| crystal | system | method | remark | Born effective charge Z* of Sn (average) [e] | Born effective charge Z* of Hf (average) [e] | Born effective charge Z* of Zr (average) [e] | Born effective charge Z* of O (average) [e] |
|---|---|---|---|---|---|---|---|
| monoclinic (P21/c) Hf0.5Zr0.5O2 with Sn on 6.25% of the cation sites | clamped to the polar phase's (111) plane at -2% biaxial strain, in its own lowest orientation, one quasi-random Hf15Zr15Sn2O64 cell | r2SCAN+rVV10 | the monoclinic phase is strongly distorted | 4.45 | 5.19 | 5.28 | -2.59 |